First-principles data

We ran PBEsol on GaAlP2 in P21/m and found that its incompressibility is 78 GPa.
We ran PBEsol on BaRh3B2 in P6/mmm (+2% equibiaxial strain in (0001), other strain components zero) and found that its lowest Γ-point phonon frequency excluding acoustic modes (imaginary reported as negative) is 78.40 1/cm.
We ran r2SCAN-L on RbK3Na2As2 in P3m1 and found that its E_f is -0.47 eV per atom.
When Ga4SiGe3P4 in Cm is calculated with PET-MAD-S 1.6 (machine-learned potential), the modulus of rigidity (Hill average) is 47.48 GPa, the isotropic Young's modulus in the Voigt–Reuss–Hill (VRH) scheme is 117.8 GPa, the Poisson's ratio (Hill) is 0.240, the empirical-model Hv is 7.169 GPa, the longitudinal wave speed c_L in a polycrystal is 5.689 km s⁻¹ and the polycrystalline shear wave velocity is 3.326 km s⁻¹.